Simulation summary

CdCN2 (No. 166) by r2SCAN (remark: doubtful: two programs disagree under PBEsol) → average κL at room temperature 7.384 W/(m K), c-axis κ_lat at room temperature 9.656 W/(m K), κl,avg (300 K, no isotope scattering) 7.450 W/(m K)
GaAlBi2 (R3m) by PET-OMat-S (machine-learned potential) (remark: metallic, and in good metals electrons carry most of the heat; the lattice part leaves out scattering by electrons, so may be too high) → average κL at room temperature 10.86 W/(m K), phonon thermal conductivity perpendicular to the c-axis at room temperature 10.81 W/(m K), c-axis κ_lat at room temperature 10.98 W/(m K), κl,avg (300 K, no isotope scattering) 10.89 W/(m K)